Simulation summary

DFT (PBEsol) predicts that SnAlZn$_2$Co$_2$ (Amm2, no. 38) has an average DOS within approximately ±0.2 eV of the Fermi level of 0.527 states/eV per atom.
optB88-vdW predicts that W$_3$Ta$_5$ (R32, no. 155) (+2% uniaxial deformation along [0001]) has an average DOS within approximately ±0.2 eV of the Fermi level of 1.102 states/eV per atom.